rhombohedral BaB2SnO6 (space group R-3, rhombohedral), Ga dopant on a Sn site, 1 in 4
functional: mTASK
net spin moment of the cell: 1 μB
largest spin moment on one atom: 0.094 μB

tetragonal Ba2ZrSnO6 (space group I4/mmm, tetragonal), F dopant on an O site, 1 in 18
functional: r2SCAN meta-GGA
remark: doubtful
net spin moment of the cell: 0.111 μB
largest spin moment on one atom: 0.024 μB

monoclinic TiBr2 (space group C2/m, monoclinic), neutral native Ti interstitial, 36-atom cell
functional: DFT-LDA
remark: doubtful: the moment doesn't fit the electron count, so bands are partly filled on this k-mesh
net spin moment of the cell: 2.334 μB
largest spin moment on one atom: 1.707 μB

monoclinic NaLiH2S2 (space group C2, monoclinic), As dopant on a S site, 1 in 8
functional: PBEsol+D3
net spin moment of the cell: 1 μB

InCrGaF6 (space group C2), neutral F vacancy (site 1 of 3), 27-atom cell
functional: r²SCAN+rVV10
net spin moment of the cell: 11 μB
largest spin moment on one atom: 3.323 μB

orthorhombic Al4CO4 (space group Cmc2_1, orthorhombic), Ni dopant on an Al site (site 2 of 3), 1 in 24
functional: r2SCAN meta-GGA
net spin moment of the cell: 3 μB
largest spin moment on one atom: 1.845 μB

Cd2ZnSSe2 (space group Cmc21), Cu substituting for Zn, 1 in 6
functional: r2SCAN meta-GGA
net spin moment of the cell: 1 μB
largest spin moment on one atom: 0.340 μB

BaCoF6 (space group R-3m), neutral Co vacancy, 32-atom cell
functional: r²SCAN+rVV10
remark: doubtful: the run may have ended in a false, metastable or unconverged electronic or spin state
net spin moment of the cell: 7 μB
largest spin moment on one atom: 1.179 μB

monoclinic H2MnPCO6 (space group C2/m, monoclinic), Si dopant on a P site, 1 in 4
functional: r²SCAN+rVV10
net spin moment of the cell: 19 μB
largest spin moment on one atom: 4.300 μB

orthorhombic MgCu2SiS4 (space group Pmn2_1, orthorhombic), Sb dopant on a S site (site 2 of 3), 1 in 16
functional: r2SCAN meta-GGA
net spin moment of the cell: 1 μB
largest spin moment on one atom: 0.180 μB

KHS (space group Pmc21), P substituting for S (site 2 of 2), 1 in 8
functional: GGA-PBEsol
net spin moment of the cell: 1 μB

K2As3 (space group Fmmm), neutral As vacancy (site 1 of 2), 30-atom cell
functional: MN15-L
net spin moment of the cell: 1 μB
largest spin moment on one atom: 0.169 μB